DFT results

HSE06 ΔSCF on r2SCAN+rVV10 geometries run on fluorinated monoclinic HfO2(001), with 7.6 bridging F per nm², surface Hf atom (bonded to 4 O and 2 F, and to C of the adsorbate; 1.0 Å below the adsorbate-free surface's top heavy atom) beside intact adsorbed C2H4, coverage 0.95 per nm² (remark: its lab check passed, but had no case like this; one of several forms of this termination; the surface is metastable, as it has a lower form; less sure for a transition metal in a compound) finished: Hf 4f7/2 binding energy shift relative to the substrate peak = 0.17 eV
r2SCAN ΔSCF on r2SCAN+rVV10 geometries run on α-cristobalite SiO2(101) with 4.9 Q³ silanols/nm², O atom (in C4H10AlO3; bonded to O and C; accepting an H bond from O) of the adsorbed product of the step O-AlEt2* + O3 → O-AlEt(CH2CH2-OOOH)* (earlier: AlEt3 monomer binds at O-H and loses Et as C2H6), coverage 0.61 per nm² (remark: its lab check passed, but had no case like this; the product may have lower forms) finished: O 1s CLS in the initial-state approximation, relative to the substrate peak = 1.43 eV
PBEsol ΔSCF on HSE06 geometries run on a-SiO2-coated a-InGaZnO4, Ga atom (bonded to 4 O at 1.83 to 1.90 Å; 2.4 Å from the defect's centre; 6.0 Å into the amorphous InGaZnO4 from the other interface) at an O vacancy with added H (charge +3; 6.3 Å into the amorphous InGaZnO4 from the interface) in a stack (remark: atoms' shifts narrowly missed their lab check; one small model of the interface; includes a wider rearrangement of the stack; an unsure alignment; atoms move off their sites; the passivant doesn't stay bonded at the defect) finished: Ga 2p XPS peak shift toward higher binding energy from the average position inside the amorphous InGaZnO4 before the defect is introduced = 0.56 eV, initial-state term of the Ga 2p XPS chemical shift, measured from the mean peak position within the amorphous InGaZnO4 layer of the model without the defect = 0.58 eV, core-hole screening part of the gallium 2p XPS peak shift from the mean position inside the defect-free amorphous InGaZnO4 layer = -0.02 eV
r2SCAN meta-GGA run on wurtzite gallium mononitride (No. 186), defect pair of F in an interstitial position and a B-on-Ga substitution, charge -1, C3v symmetry, atom: the defect's B, with 1 F and 3 N as neighbours finished: largest eigenvalue of the on-site force-constant matrix (all other atoms held fixed) = 40.6 eV/Å², intermediate principal value of the onsite force-constant tensor Φii (all other atoms clamped) = 16.9 eV/Å², on-site IFC (softest axis, other atoms fixed) = 16.3 eV/Å²
HSE06 hybrid DFT run on β-gallium sesquioxide (No. 12), Li-on-Ga substitution, charge -1, spin 1/2, on the Ga site with 4 O at a mean 1.84 Å, about Cs symmetry, nucleus: Li with 4 O at 1.83 to 2.03 Å, part of the defect, 2.03 Å from the atom with the most spin finished: A(⁷Li) principal value (smallest in magnitude) = 3.32 MHz, intermediate-magnitude principal component of the ⁷Li HFC tensor = -5.49 MHz, ⁷Li A-tensor eigenvalue with the largest absolute value = -5.68 MHz
r2SCAN+rVV10 run on ZrO2(001) (monoclinic, clean surface), etch step (*Cl)3(*O)(*OH)ZrCl → the surface without it + ZrCl4(g) (ZrCl4 leaving; once the site has reacted with 4 HCl), 1.07 nm² cell (remark: the saddle covers only part of the step; the surface is metastable, as it has a lower form) finished: ZPE correction to Ea = -0.01 eV
optB88-vdW on rev-vdW-DF2 geometries run on bare Ir(111), ordered monolayer of the carboxylic acid C7H6O2 (R-COOH → RCOO* + ½ H2, R = phenyl), 5.24 molecules per nm², 2 per cell (remark: this kind of calculation missed its lab check; such changes were mostly too negative; noisy by about 0.05 eV) finished: work function shift ΔΦ on coating = -2.44 eV
DD-PBE0 on HSE06 geometries run on alpha-quartz germanium(IV) oxide (No. 152), defect pair of a N-on-O substitution and a N-on-O substitution, charge +1, spin 1/2, about C1 symmetry, nucleus: Ge with 3 O at 1.72 to 1.74 Å and 1 N at 1.95 Å, 1.95 Å from the atom with the most spin finished: germanium-73 quadrupole coupling constant (QCC) = -48.3 MHz, site spin magnetisation (Voronoi-cell integration) = -0.001 electrons
HISS run on 4H-carborundum, defect pair of a C vacancy defect and a vanadium-on-Si substitution, on the hexagonal site of C and the quasi-cubic site of Si, net spin 1 μB at charge +2 and 2 μB at charge +1, in a metastable form at charge +1 (remark: such values missed their lab check) finished: Franck–Condon relaxation energy in charge state +2 after a vertical transition from charge state +1 = 0.40 eV, S (q = +2, from the q = +1 geometry) = 6.6, effective phonon frequency ħΩ for charge state +2 in the +2/+1 configuration coordinate diagram = 54 meV, Franck–Condon relaxation energy in charge state +1 after a vertical transition from charge state +2 = 0.44 eV, S (q = +1, from the q = +2 geometry) = 7.2, effective phonon frequency ħΩ for charge state +1 in the +2/+1 configuration coordinate diagram = 54 meV
HSE06 hybrid DFT run on wurtzite aluminium nitride, defect pair of a Li-on-Al substitution and a Ge-on-Al substitution, charge 0, spin 1/2, about Cs symmetry, nucleus: N with 3 Al at 1.89 Å and 1 Li at 2.33 Å, with the most spin finished: isotropic ¹⁴N hfcc = 21.5 MHz, dipolar hyperfine coupling T of ¹⁴N (A∥ = A_iso + 2T) = 35.0 MHz, quadrupolar coupling constant CQ for nitrogen-14 = 5.47 MHz, ηQ = 0.00, site spin magnetisation (Voronoi-cell integration) = 0.748 electrons, PAW-sphere s spin population of the atom = 0.017 electrons
HISS run on oxygen vacancy in low-density amorphous InGaZnO4 (5.53 g/cm³), 168-atom sample no. 3, Fermi level at the conduction band minimum, against ½O2 (remark: a learned potential made the glass; not checked against measurements) finished: formation energy of the most favorable site in the +2 charge state = 3.31 eV
DFT (PBEsol) run on sulfur diffusion along the CSL heterointerface of Rh(111) and Al-terminated α-phase Al2O3(0001), matched at 3:1 surface cells, rotated by 30°, Al2O3 strained by -2.2% and -2.2% (remark: the same calculation in r2SCAN missed its lab check; an idealized interface; the cell's two interfaces act on each other across the thin layer) finished: S_Rh–V_Rh pair migration barrier along [-101] = 1.29 eV, S_Rh–V_Rh pair migration barrier along [1-21] = 1.29 eV, migration energy of the S interstitial or interstitialcy along [-101] = 0.83 eV, migration energy of the S interstitial or interstitialcy along [1-21] = 0.83 eV
DFT (PBEsol) run on β-Si3N4(0001) with 6.0 NH2/nm² and 6.0 NH/nm², band of the umbrella of CH3 bonded to O (2 modes per cell) at the reacting site after the step N-H* + SiPh(OMe)3 → N-SiPh(OMe)2* + MeOH, 1.5 nm² cell (remark: such values missed their lab check in r2SCAN+rVV10; the product may have lower forms) finished: mean harmonic wavenumber weighted by IR intensity = 1403 1/cm
rev-vdW-DF2 run on SiHCl2_ad on the Si termination of tetragonal WSi2(112) already bearing Br adatoms at an areal density of 6.4 nm⁻², 1.24 nm² cell (remark: this method missed its lab check on clean surfaces; the surface itself rearranges; the layer rearranges into a higher form than its reference, and a lower one may exist; an adsorbed state may be short-lived; the layer has a lower arrangement that the search missed) finished: adsorption energy penalty vs. the clean surface (positive = weaker binding) = 1.15 eV
r2SCAN+rVV10 run on a 3-atom Ta cluster on Si(111), with one H on each top Si atom, lowest form found, including any reaction with the surface (remark: this method missed its lab check; it reacts with the surface, and a lower structure may well be missing) finished: energy gain per atom on clustering of isolated adatoms (positive if clustering is favourable) = 1.31 eV
RPBE run on cadmium monosulfide (No. 216), in shear on (111) along [11-2], other stresses relaxed (remark: not checked against measurements; another distortion may set in much earlier) finished: critical engineering shear strain at the stress peak = 49 %